formula	space group	case	method	remark	result
Al2Ge2O7	C2/m	-	MGGAC	doubtful	harmonic mean of the directional hole effective masses 1.800 m₀
V-Mo-Cr compound V₂MoCr	F4̄3m	-	DFT-PBEsol	without LO-TO splitting	ω_max(Γ) 312 1/cm
La-Sc compound LaSc₃	P6̄m2	-	DFT (LDA)	-	calculated Eg 0.00 eV
HgAg₂GeSe₃Te	Cm	at 2 GPa	DFT-r2SCAN	-	d_max from Ag to its first coordination shell 2.800 Å; change in cell volume -4.953 %